DFT results

According to GGA-PBEsol, a (110)-oriented surface of Ru3 Si2 W1 (P4/mmm, No. 123) (t_film = 8.1 Å) has a workfunction of 4.85 eV. At the r2SCAN+SOC level, a (100)-oriented surface of Au5 Mg1 Sr1 (I-4m2, No. 119) (t_film = 7.1 Å) shows a workfunction of 4.41 eV. According to r²SCAN, a (110)-oriented surface of Mo2 Rh1 Ti2 (I4/mmm, No. 139) (t_film = 8.8 Å) has a workfunction of 4.41 eV. According to LDA, the (100) surface of Zr3GeO (Cmcm) (5.3 Å film) has a workfunction of 3.60 eV.